Simulation summary

At the DFT (PBEsol) level, MoRhP (molybdenum rhodium phosphide) (Pnma) shows a DOS within ~0.4 eV of EF of 0.489 states/eV per atom.

According to DFT (PBEsol), HfSi₂C₃ (Imm2) has a transverse wave speed cT in a polycrystalline solid of 3.296 km s⁻¹ and a Debye temperature from elastic wave velocities of 482.0 K.

According to hybrid DFT (HSE06), an Al-on-Pb substitution (Al_Pb) in L12 UPb₃ (on 1 of 24 sublattice sites) (remark: not the ground state) has a DOS within ~0.4 eV of EF of 0.490 states/eV per atom, a spin polarization near EF of 10.35 %, a net spin magnetization integrated over the cell of 23.42 Bohr magnetons and a maximum spin magnetic moment on a single atom of 2.726 Bohr magnetons.

According to DFT (r2SCAN), Mn substituting for V in B2 VRu (Pm-3m) (1 in 16) has a lattice parameter along the a axis of 2.996 angstrom, a mean dopant–neighbour distance over the 8 closest atoms of 2.637 angstrom and a relative change in volume per atom of 1.000 %.

According to DFT (r2SCAN), a neutral Mg vacancy (V_Mg) in Ra₂MgSb₂ (radium magnesium antimonide) (Ibam) (30-atom supercell, elemental reference states) has an E_f of 2.23 eV.

According to DFT (r2SCAN), a neutral interstitial H atom (Hᵢ) in intermetallic Ti₄Nb₃Pt₂ (P-3m1) (36-atom supercell) has a DOS within ~0.4 eV of EF of 0.636 states/eV per atom.

At the SevenNet-0 (machine-learned potential) level, a (10-10)-oriented intermetallic YCoGa surface (P-62m) (film thickness 11.9 Å) shows a specific surface energy of 1.23 J m-2.

According to hybrid DFT (HSE06), a neutral Pd vacancy in V2Pd2C (R-3m) (35-atom cell, from the pure elements) (remark: doubtful: it includes the strain energy of another functional's geometry) has an E_f of 2.23 eV.

According to HSE06+D3, a sheet of TiCl₂ (titanium chloride) (Fmm2) (N = 2 layers) has a calculated E_gap of 1.39 eV.

At the DFT (r2SCAN) level, SrPdRuGe₂ (strontium palladium ruthenium germanide) (I-4m2) shows a DOS within ~0.4 eV of EF of 0.370 states/eV per atom.

According to HISS, Fe₂AlSi (iron aluminum silicide) (P4/mmm) has a calculated E_gap of 0.00 eV.

According to DFT (PBEsol), a Sb-on-As substitution (Sb_As) in La₅In₂As (lanthanum indium arsenide) (I4/mcm) (on 1 of 4 sublattice sites) has a DOS within ~0.4 eV of EF of 0.998 states/eV per atom.